At the BEEF-vdW, on RPBE's structures level, the (112̄1) Ti₂CrB₆ surface (P6/mmm) (slab: large) shows an adsorption energy of Cl by BEEF-vdW of -1.44 eV, an adsorption energy of OH by BEEF-vdW of -1.22 eV and an adsorption energy of Cl less that of OH by BEEF-vdW of -0.22 eV.